MoReS4 in Pm by PBE+D3(BJ) → lowest Γ-point phonon frequency excluding acoustic modes (imaginary reported as negative) 133.0 cm⁻¹